{"compound": "M-phase (P21/c) Hf0.5Zr0.5O2 (-111) film with 6 layers of metal ions and vacuum on both sides", "system": "Hf and Zr in alternate planes, with 2 H2O taken up on each face, doped with 1 Si for Hf per 44 Å² cell, dopants in the second cation layer at the face with the higher vacuum level before doping", "method": "LDA on r2SCAN+rVV10 geometries", "remark": "not checked against measurements; sensitive to the arrangement of H", "change with doping in E_vac(high) − E_vac(low), with high and low denoting the faces as ranked before doping [eV]": -0.64}
{"compound": "free-standing HfO2 slab (parent phase: polar orthorhombic Pca21, orientation: (111), cation layers: 6)", "system": "polar axis c, with 1 × (OH⁻ added on the positive face and H⁺ added on the negative face), doped with 1 Al for Hf and 1 interstitial H per 45 Å² cell, dopants in the middle layers", "method": "LDA on r2SCAN+rVV10 geometries", "remark": "not checked against measurements; sensitive to the arrangement of H; its sign can depend on which middle layer the dopants took", "Δ[E_vac(+P face) − E_vac(−P face)] on doping [eV]": -0.20}
{"compound": "a free-standing (001) film of 6 cation layers cut from polar orthorhombic (Pca21) ZrO2", "system": "polar axis c, 1×2 cell, with 2 × (OH⁻ added on the positive face and H⁺ added on the negative face), doped with 1 Hf for Zr per 53 Å² cell, dopants in the outermost cation layer at the polarization's positive face", "method": "r2SCAN+rVV10", "remark": "not checked against measurements; sensitive to the arrangement of H", "Δ[E_vac(+P face) − E_vac(−P face)] on doping [eV]": 0.05}